Calculated properties

formula & space group & functional & length of lattice vector a [Å] & lattice parameter c [Å] & calculated density [g/cm3] & mean nearest-neighbor separation [Å] & experiment \\
\hline
Al2O3 & R3m & r²SCAN & 3.002 & 17.32 & 3.756 & 1.863 & Al2O3 (R-3c): density 3.9 g/cm³ (Dupont fibre) \\